r2SCAN run on HoNiPb5 (P3) finished: ΔE_f = -0.17 eV/atom
r2SCAN+rVV10 run on PtSi2As4 (P2/m) finished: ΔE_f = -0.29 eV/atom
r2SCAN+rVV10 run on GeSb2Se5 (P21/m) finished: ΔE_f = -0.28 eV/atom
r2SCAN run on NaAgSn2F10·2H2O (C2/m) finished: ΔE_f = -2.07 eV/atom
r2SCAN+U+rVV10 run on BiCrGeO5 (Pbam) finished: ΔE_f = -1.94 eV/atom
r2SCAN run on Ir5Bi (P4/nmm) finished: ΔE_f = 0.04 eV/atom
r2SCAN run on Mg2NiSn (F-43m) finished: ΔE_f = -0.03 eV/atom
r2SCAN run on HfCo6Pd8 (P-3) finished: ΔE_f = -0.20 eV/atom
r2SCAN+rVV10 run on ScIn5S4 (P3m1) finished: ΔE_f = -0.79 eV/atom
r2SCAN+U run on BaMnTaO5 (P-1) finished: ΔE_f = -2.94 eV/atom
r2SCAN+rVV10 run on orthorhombic CaMoO3 finished: ΔE_f = -2.67 eV/atom; vs measured: formation enthalpy -296 kcal/mol (298 K)
r2SCAN run on Zr5GaBi (I4/mmm) finished: ΔE_f = -0.37 eV/atom
r2SCAN run on LiFeAl3As4 (R3m) finished: ΔE_f = -0.47 eV/atom
r2SCAN run on Sc2WN4 (Fddd) finished: ΔE_f = -1.33 eV/atom
r2SCAN+U+rVV10 run on tapiolite FeTa2O6 finished: ΔE_f = -2.85 eV/atom
r2SCAN+U run on HfTi3O5 (C2) finished: ΔE_f = -2.78 eV/atom
r2SCAN run on Ti6Mo2Fe11 (P-6m2) finished: ΔE_f = -0.16 eV/atom
r2SCAN+U+rVV10 run on Ga2SnVO4 (P1) finished: ΔE_f = -1.88 eV/atom
r2SCAN+U run on FeRhO3 (P63/mmc) finished: ΔE_f = -1.30 eV/atom
r2SCAN run on BaZn2MoN4 (Pmn21) finished: ΔE_f = -0.55 eV/atom
r2SCAN run on ZnTa2O5 (Pmmm) finished: ΔE_f = -2.38 eV/atom
r2SCAN+rVV10 run on Fe2Te3 (C2/m) finished: ΔE_f = -0.01 eV/atom
r2SCAN+rVV10 run on MgSiO2(TeO3) (Pbcn) finished: ΔE_f = -2.36 eV/atom
r2SCAN+rVV10 run on Sc2SnSe5 (P2/c) finished: ΔE_f = -1.38 eV/atom